r2SCAN predicts that orthorhombic Ir₂In₂Ga [Immm] has an unscreened intraband plasma energy of 4.87 eV, a smallest eigenvalue of the unscreened plasma frequency tensor of 4.11 eV, a lowest plasmon energy ħω_pl of 14.67 eV, a localised surface plasmon Q factor (−ε1/ε2) for 633 nm light of 0.42, an opaque-surface solar absorptance α_sol of 42 % and a fraction of daylight transmitted by a 10-nm-thick film of 47 %.
r2SCAN predicts that Y2NiZn3 [Pmm2] has an unscreened intraband plasma energy of 4.67 eV, a smallest eigenvalue of the unscreened plasma frequency tensor of 4.20 eV, a lowest plasmon energy ħω_pl of 13.19 eV, a localised surface plasmon Q factor (−ε1/ε2) for 633 nm light of 0.91, an opaque-surface solar absorptance α_sol of 30 % and a fraction of daylight transmitted by a 10-nm-thick film of 39 %.
r2SCAN predicts that orthorhombic ErPtAl [Pnma] has an unscreened intraband plasma energy of 3.74 eV, a smallest eigenvalue of the unscreened plasma frequency tensor of 2.98 eV, a lowest plasmon energy ħω_pl of 15.21 eV, a localised surface plasmon Q factor (−ε1/ε2) for 633 nm light of 0.19, an opaque-surface solar absorptance α_sol of 42 % and a fraction of daylight transmitted by a 10-nm-thick film of 31 %.
r2SCAN gives tetragonal Sc₂PtGa₈ [P4/mmm] an unscreened intraband plasma energy of 5.42 eV, a smallest eigenvalue of the unscreened plasma frequency tensor of 3.81 eV, a lowest plasmon energy ħω_pl of 14.64 eV, a localised surface plasmon Q factor (−ε1/ε2) for 633 nm light of 0.16, an opaque-surface solar absorptance α_sol of 34 % and a fraction of daylight transmitted by a 10-nm-thick film of 16 %.